Computed values

Task: estimate the r2SCAN result for Zr3Pd4Zn2 (C2/m) (remark: elastically unstable).
Answer: stiffness coefficient c44 -10.9 GPa, stiffness coefficient c55 18.8 GPa, stiffness coefficient c66 47.8 GPa, stiffness coefficient c15 12.7 GPa, stiffness coefficient c25 -1.5 GPa and stiffness coefficient c35 0.1 GPa

Q: What does r2SCAN give for La3MgC (C2/m)?
A: The stiffness coefficient c11 is 68.6 GPa, the stiffness coefficient c12 is 19.6 GPa, the stiffness coefficient c13 is 24.3 GPa, the stiffness coefficient c22 is 79.7 GPa, the stiffness coefficient c23 is 25.6 GPa and the stiffness coefficient c33 is 44.0 GPa.